DFT results

When the (10-12) surface of Ge2Te3 [P-31m, trigonal] is calculated with DFT (r2SCAN), the electron work function is 4.8 eV.

We ran DFT (r2SCAN) on the (010) surface of PdV2O6 [P-1, triclinic] and found that its ionization energy is 6.8 eV.

When the (001) surface of Hf3Co [Cmcm, orthorhombic] is calculated with DFT (r2SCAN), the electron work function is 3.1 eV.

We ran DFT (r2SCAN) on CaAuO2 [C2/m, monoclinic] and found that its total magnetic moment per atom is 0.0 μB/atom.

When zircon-type NdCrO4 is calculated with hybrid DFT (HSE06) (remark: 4f levels left out), the computed direct band gap is 1.91 eV.

We ran r2SCAN+rVV10 on the (331) surface of AlSb [F-43m] (remark: may be polar) and found that its γ_surf is 1.0 J m⁻².

When the (102) surface of TlCu4Se3 [P4/mmm, tetragonal] is calculated with DFT (r2SCAN), the γ_surf is 0.2 J m⁻².

We ran DFT (r2SCAN) on the (010) surface of Er2CuGe4O12 [P-1, triclinic] (remark: 4f levels left out) and found that its ionization energy is 7.7 eV.

When the (110) surface of CdInF5 [C2/c, monoclinic] is calculated with DFT (r2SCAN), the γ_surf is 0.4 J m⁻².

When Sc2OsIr [Fm-3m] is calculated with DFT (r2SCAN), the total magnetic moment per atom is 0.0 μB/atom.

When Sn5Te6 [R-3m, rhombohedral] is calculated with hybrid DFT (HSE06), the computed band gap E_g is 0.0 eV.

When the (121) surface of YMoO3 [Pnma, orthorhombic] is calculated with band alignment (HSE06, as a correction to r2SCAN+U+rVV10) (remark: about 0.6 eV more on a face of like energy), the HSE06 conduction band offset relative to GaAs for the most stable surface is 1.92 eV.

When ScHf6N [C2/c, monoclinic] is calculated with DFT (r2SCAN), the volume is 20 Å³ per atom.

We ran DFT (r2SCAN) on dilute-limit Cu incorporation in ScZr6N8 [Fm-3m, cubic] and found that its enthalpy of dissolution per Cu atom is 2.26 eV, its heat of solution of copper at its solubility limit is 2.26 eV, its change in supercell volume due to one Cu atom is 3.8 Å³ and its heat of solution at saturation minus that from the element is 0.00 eV.

When Fe2Ni3 [I4/mmm] is calculated with DFT (r2SCAN), the incompressibility is 201 GPa.

We ran r2SCAN+rVV10 on the neutral Te vacancy in Nd5AgTe4 [Immm, orthorhombic] (Te-rich) and found that its formation energy E_f is 4.3 eV.